DFT results

* FeYF6 [C2/m], (100) surface plane, d_slab = 5.2 Å: DFT (PBEsol) electron affinity 6.9 eV
* ScZr2As [Cmcm], Sb substituting for As, 1 in 6: DFT (r2SCAN) lattice constant a 3.626 Å, lattice constant b 10.70 Å, lattice constant c 8.843 Å, mean distance from the doped site to its 9 nearest neighbours 2.938 Å, change in volume per atom 1.918 %
* SiC [Amm2], (010) surface, 15.7 Å film: DFT (PBEsol) surface energy 2.3 J/m2 [expt.: SiC (hexagonal, P63mc): mean surface energy = 3 J/m²]
* InSc2Se [R-3m], gallium-for-indium substitution, 1 out of 7: hybrid DFT (HSE06) substitution energy 0.0 eV
* AlGa2InAs4 [Pmm2], silicon-for-gallium substitution (site 1 of 2), 1 out of 8: WC (remark: doubtful: it includes the strain energy of another functional's geometry) substitution energy 1.3 eV
* Rb2SrCaAs2 [P-4m2], S substituting for As, 1 in 8: DFT (r2SCAN) lattice constant a 5.362 Å, lattice constant c 7.944 Å, mean distance from the doped site to its 4 nearest neighbours 2.933 Å, change in volume per atom 1.906 %
* CuAgSb [P4/nmm]: DFT (PBEsol) bulk modulus 95 GPa
* In3Se4 [P-43m], sulfur-for-selenium substitution, 1 out of 16: hybrid DFT (HSE06) substitution energy 0.0 eV
* YScPd2 [Fm-3m], (110) surface, 9.5 Å film: DFT (r2SCAN) density of states within about 0.2 eV of the Fermi level 0.664 states/eV per atom
* AlNi5As [P4/mmm], neutral vacant nickel site (10-fold site), cell size N_atoms = 28: DFT (r2SCAN) mean outward shift of the defect site's first shell of neighbours -0.024 Å, largest shift of a host atom 0.073 Å
* BaRh2Si2 [P21/c], (010) surface, 13.3 Å film: BEEF-vdW work function 3.7 eV
* WTaS3Se [P1], chlorine-for-selenium substitution (next to 2 Ta and 1 W), 1 out of 4: HISS density of states within about 0.4 eV of the Fermi level 0.244 states/eV per atom
* gold(I) iodide [C2/m], neutral vacant iodine site, cell size N_atoms = 32: rVV10 mean outward shift of the defect site's first shell of neighbours -0.104 Å, largest shift of a host atom 0.862 Å
* 2H-niobium diselenide, calcium-for-niobium substitution, 1 out of 8: rev-vdW-DF2 (remark: doubtful: the cells may differ in a second way, such as a distortion that only some of them made, so their differences needn't come from the stated change) density of states within about 0.4 eV of the Fermi level 0.662 states/eV per atom
* Hg6SSe2Te3 [P1], iodine-for-tellurium substitution (site 1 of 3), 1 out of 9: MS-B86bl (remark: doubtful: it includes the strain energy of another functional's geometry) substitution energy 0.2 eV
* TiNiSi-type CoMnGe, (001) surface plane, d_slab = 10.5 Å: hybrid DFT (HSE06) magnetic moment 1.6 μB/atom